DFT results

DFT-r2SCAN predicts that Ge diffusion along the [1$\bar{1}$00] symmetric tilt boundary with a (11$\bar{2}$2) boundary plane in hcp Ru (remark: this method missed its lab check) has a Ge–V pair migration energy along [1$\bar{1}$00] (Ru sites) of 1.98 eV and a Ge–V pair migration energy along [11$\bar{2}$$\bar{3}$] (Ru sites) of 1.66 eV.